Calculated properties

Within r²SCAN, HfIr3B2 in P6/mmm, No. 191 is found to have a density of 16.75 g/cm^3, a decomposition energy ΔEd (compound minus competing phases) of 135 meV per atom, a cohesive energy Ec of 7.28 eV/atom and a density of states at the Fermi level of 0.36 per eV per atom.

Cs2Cr2O5 in I2_13, No. 199 was studied in r²SCAN+U, where its density equals 4.14 g/cm^3 and its decomposition energy ΔEd (compound minus competing phases) equals 181 meV per atom.

Within r²SCAN, CaPt2O4 in I4_1/a, No. 88 is found to have a density of 9.47 g/cm^3, a decomposition energy ΔEd (compound minus competing phases) of 25 meV per atom, a cohesive energy Ec of 4.96 eV/atom and a density of states at the Fermi level of 0.44 per eV per atom.

Within r²SCAN, KNaHgTe2 in I-4m2, No. 119 is found to have a density of 5.12 g/cm^3, a decomposition energy ΔEd (compound minus competing phases) of 21 meV per atom and a cohesive energy Ec of 2.20 eV/atom.